Q: What does r2SCAN ΔSCF on r2SCAN+rVV10 geometries give for a surface Rh atom (bonded to 9 Rh, and to Cl and Si of the adsorbate; 0.1 Å above the adsorbate-free surface's top heavy atom) beside reacted SiH2Cl2 (split into Cl2Si (on Rh) and 2 × H (on Rh)) on bare Rh(111) (coverage 1.01 per nm²) (remark: its lab check passed, but had no case like this; other products may be lower)?
A: The EB(Rh 3d5/2) (EF = 0, calibrated to one experimental line) is 306.95 eV, the Rh 3d5/2 binding energy shift relative to the substrate peak is -0.27 eV, the initial-state term of ΔEB(Rh 3d5/2) relative to the substrate line is -0.35 eV and the final-state component of the Rh 3d5/2 CLS (referenced to the substrate line) is 0.08 eV.